{"formula": "BaYCuAs2", "sg": "R3m", "case": "element: As", "xc": "r²SCAN, initial state alone", "mean initial-state EB(As 3d5/2) [eV]": 39.94, "largest initial-state As 3d5/2 core-level shift between any two sites [eV]": 1.47}